Computed values

Compound  System  Functional  Remark  ¹⁷O QCC (C_Q) [MHz]  Asymmetry parameter η of the electric field gradient tensor
amorphous InGaZnO4 of low density (5.53 g/cm³)  O atom (neighbours Ga at 1.87 Å (which has 4 O), Ga at 1.91 Å (3 O), In at 2.12 Å (5 O); 3.0 Å from the defect) at an O vacancy (charge 0; the missing O was bonded to 1 In, 1 Ga and 1 Zn; nearest metals Ga at 1.5 Å, Zn at 1.7 Å, In at 2.1 Å, Ga at 2.8 Å and Ga at 3.3 Å)  LAK on r²SCAN geometries  such values missed their lab check; a learned potential made the glass  5.71  0.13